VWIrCu [Pmmm]
functional: r2SCAN
density of electronic states g(E) within roughly 0.2 eV on either side of the Fermi level: 0.564 states/eV per atom
mean magnitude of the group velocity on the Fermi surface: 4.657 10⁵ m/s
unscreened plasma energy averaged over polarisation directions: 5.608 eV
orientationally averaged ρλ figure of merit: 9.265 10⁻¹⁶ Ω m²

ScPtLi$_2$ [P4/mmm], 10 GPa
functional: AM05
density of electronic states g(E) within roughly 0.2 eV on either side of the Fermi level: 0.548 states/eV per atom
mean magnitude of the group velocity on the Fermi surface: 4.350 10⁵ m/s

RuCu$_2$ [Immm]
functional: PBEsol
density of electronic states g(E) within roughly 0.2 eV on either side of the Fermi level: 1.035 states/eV per atom
mean magnitude of the group velocity on the Fermi surface: 3.653 10⁵ m/s
G$_{Hill}$: 65.59 GPa
Hill Young's modulus E$_H$: 178.6 GPa
unscreened plasma energy averaged over polarisation directions: 6.351 eV
orientationally averaged ρλ figure of merit: 5.785 10⁻¹⁶ Ω m²

Hf$_2$CuPd [Fm$\bar{3}$m]
functional: r2SCAN
density of electronic states g(E) within roughly 0.2 eV on either side of the Fermi level: 0.974 states/eV per atom
mean magnitude of the group velocity on the Fermi surface: 3.878 10⁵ m/s

AuAsS$_2$ [Cm], in the unit cell of AuPS$_2$
functional: OFR2
density of electronic states g(E) within roughly 0.2 eV on either side of the Fermi level: 0.079 states/eV per atom

Li2Cd2PBi [R3m]
functional: r2SCAN
density of electronic states g(E) within roughly 0.2 eV on either side of the Fermi level: 0.025 states/eV per atom

MgRh$_5$ [P$\bar{6}$2m], ε$_{biax}$ = -1% in the (0001) plane
functional: LDA
density of electronic states g(E) within roughly 0.2 eV on either side of the Fermi level: 1.247 states/eV per atom

CaMgZn$_2$In [I$\bar{4}$m2], in the unit cell of CaMgZn$_2$Al
functional: r2SCAN
density of electronic states g(E) within roughly 0.2 eV on either side of the Fermi level: 0.436 states/eV per atom

Gd$_3$ScO [Pm$\bar{3}$m], ε$_{biax}$ = -1.2% in the (001) plane
functional: rMS-RPBEl
remark: not the ground state
density of electronic states g(E) within roughly 0.2 eV on either side of the Fermi level: 0.890 states/eV per atom
spin polarization near the Fermi level: -24.70 %
maximum atom-resolved spin moment: 6.988 μ_B

AuNiTe$_2$ [R$\bar{3}$m]
functional: TM
density of electronic states g(E) within roughly 0.2 eV on either side of the Fermi level: 0.625 states/eV per atom
mean magnitude of the group velocity on the Fermi surface: 6.606 10⁵ m/s

CoB [Pnma], +1.6% biaxial strain in the (001) plane, other dimensions held
functional: PBEsol
density of electronic states g(E) within roughly 0.2 eV on either side of the Fermi level: 0.219 states/eV per atom
strain energy E$_s$: 8.493 meV/atom
avg. in-plane stress (+ = tension): 10.78 GPa

HfZr$_2$Se$_3$Te$_3$ [P3m1]
functional: rVV10
density of electronic states g(E) within roughly 0.2 eV on either side of the Fermi level: 0.252 states/eV per atom
G$_{Hill}$: 19.70 GPa
Hill Young's modulus E$_H$: 48.86 GPa
elastic stiffness c11: 81.75 GPa
elastic stiffness c12: 18.10 GPa
elastic stiffness c13: 13.10 GPa

ZrTiW [Imma]
functional: r2SCAN
density of electronic states g(E) within roughly 0.2 eV on either side of the Fermi level: 1.357 states/eV per atom
unscreened plasma energy averaged over polarisation directions: 3.410 eV
orientationally averaged ρλ figure of merit: 12.14 10⁻¹⁶ Ω m²

Si$_3$CSn$_2$ [Imm2], ε$_{biax}$ = +0.75% in the (100) plane
functional: SCAN
density of electronic states g(E) within roughly 0.2 eV on either side of the Fermi level: 0.138 states/eV per atom

ordered Mo$_{0.5}$W$_{0.5}$SiC$_2$ [P3m1]
functional: BLYP
density of electronic states g(E) within roughly 0.2 eV on either side of the Fermi level: 0.492 states/eV per atom

Ta2CO [P3m1], on the lattice of Ta2CN
functional: r2SCAN+D3(BJ)
density of electronic states g(E) within roughly 0.2 eV on either side of the Fermi level: 0.146 states/eV per atom
unscreened plasma energy averaged over polarisation directions: 2.625 eV
basal-plane Drude plasma energy ħω_p: 2.983 eV
c-axis Drude plasma frequency: 1.696 eV
orientationally averaged ρλ figure of merit: 42.55 10⁻¹⁶ Ω m²
basal-plane ρλ: 34.03 10⁻¹⁶ Ω m²

Zr$_6$WPt [I4/mmm], under uniaxial strain of -2.4% in the [110] direction, other dimensions fixed
functional: r2SCAN
density of electronic states g(E) within roughly 0.2 eV on either side of the Fermi level: 0.989 states/eV per atom
strain energy E$_s$: 7.766 meV/atom
uniaxial tensile stress (negative in compression): -5.248 GPa

CaLuTeSe [R3m]
functional: HSE03
density of electronic states g(E) within roughly 0.2 eV on either side of the Fermi level: 0.352 states/eV per atom
mean magnitude of the group velocity on the Fermi surface: 6.333 10⁵ m/s

PtAu [R$\bar{3}$m]
functional: LDA
density of electronic states g(E) within roughly 0.2 eV on either side of the Fermi level: 0.597 states/eV per atom
mean magnitude of the group velocity on the Fermi surface: 6.362 10⁵ m/s

RuCo2Ag [P3m1]
functional: HSE06
remark: doubtful
density of electronic states g(E) within roughly 0.2 eV on either side of the Fermi level: 0.321 states/eV per atom
spin polarization near the Fermi level: -4.73 %
maximum atom-resolved spin moment: 2.173 μ_B

Ti$_2$Cr [Cmcm]
functional: PBEsol
density of electronic states g(E) within roughly 0.2 eV on either side of the Fermi level: 1.403 states/eV per atom

Ta$_2$Mo [Cmcm]
functional: vdW-DF3-opt2
density of electronic states g(E) within roughly 0.2 eV on either side of the Fermi level: 0.822 states/eV per atom

ScTiB$_4$ [P6/mmm]
functional: r2SCAN+SOC
density of electronic states g(E) within roughly 0.2 eV on either side of the Fermi level: 0.245 states/eV per atom

ZrNbCr$_4$ [F$\bar{4}$3m]
functional: HSE06
density of electronic states g(E) within roughly 0.2 eV on either side of the Fermi level: 0.400 states/eV per atom